First-principles data

| formula | case | method | remark | result |
|---|---|---|---|---|
| amorphous HfO2 bearing 6.7 OH groups per square nanometer | C atom (in C2H5Zn; bonded to 2 H, C and Zn) of the adsorbed product of the step O-H* + ZnEt2 → O-ZnEt* + C2H6, areal coverage of 0.84 per square nanometer | r²SCAN+rVV10 | one small patch, and a learned potential made the glass; the product may have lower forms | minimum C–H bond length 1.09 Å; maximum C–H bond length 1.10 Å; interatomic distance between bonded C atoms 1.53 Å; d(C–Zn) 1.94 Å; height relative to the topmost heavy atom of the surface before adsorption 0.0 Å |
| amorphous ternary oxide containing gallium and zinc in a mole ratio of 2 to 1 | O atom (bonded to 1 Ga and 2 Zn; 3.74 Å from the defect) at an O vacancy (charge 0; the missing O was bonded to 2 Ga and 1 Zn; nearest metals Ga at 1.5 Å, Ga at 1.6 Å, Zn at 1.6 Å, Zn at 3.7 Å and Ga at 3.8 Å) | LAK on r²SCAN geometries | such values missed their lab check; a learned potential made the glass | C_Q(¹⁷O) 6.06 MHz |
| clean (111) surface of aluminum | surface Al atom (bonded to 9 Al, and to Si of the adsorbate; 0.3 Å above the adsorbate-free surface's top heavy atom) beside intact adsorbed SiH2I2, areal coverage of 0.91 per square nanometer | r²SCAN+rVV10 | - | smallest bonded Al–Al distance 2.84 Å; longest Al-Al bond distance 3.01 Å; bond length between surface Al and adsorbate Si 2.52 Å |
| elementary step H2O* → OH* + H* on the Si termination of tetragonal WSi2(112) at 14.5 nm⁻² O precoverage | in-plane cell area 1.24 nm² | r²SCAN+rVV10//rev-vdW-DF2 | the same calculation in rev-vdW-DF2 missed its lab check on clean surfaces' barriers; the surface itself rearranges; the layer rearranges into a lower form than its reference; the layer rearranges into a higher form than its reference, and a lower one may exist; the layer has a lower arrangement that the search missed; may include a further rebuilding of the surface; only an estimate, as no saddle converged | activation energy of the reverse reaction from the separately adsorbed products 2.46 eV |